First-principles data

Compound  Symmetry  System  Theory  Remark  Result
Nb4VGa3  I4/mcm  -  GGA-PBEsol  -  bulk modulus B 181 GPa
TiCu2  P63/mmc  -  HSE  doubtful: it includes the strain energy of another functional's geometry  ΔH_f -0.04 eV per atom
ε-W₂C  -  tungsten-site molybdenum (MoW), 1-in-18 replacement  r2SCAN+rVV10  -  average DOS within approximately ±0.4 eV of the Fermi level 0.527 states/eV per atom
Nb2Ir9Rh  P4/mmm  -  optPBE-vdW  -  average DOS within approximately ±0.4 eV of the Fermi level 0.810 states/eV per atom
Hf₃N  R-3c  -  WC  -  computed E_g 0.00 eV
Hf₅NbIn₂  C2/m  indium-site zinc (ZnIn), 1-in-8 replacement  HSEsol  -  average DOS within approximately ±0.4 eV of the Fermi level 0.624 states/eV per atom
Zr₂Ti₃NbN₆  Pmm2  neutral titanium on the zirconium site (TiZr) (site 2 of 2), simulation box of 48 atoms  r²SCAN  -  average DOS within approximately ±0.4 eV of the Fermi level 0.408 states/eV per atom
Heusler TiPd₂In(110) slab  -  film 6.7 angstroms in thickness  GGA-PBEsol  -  vacuum work function 4.37 eV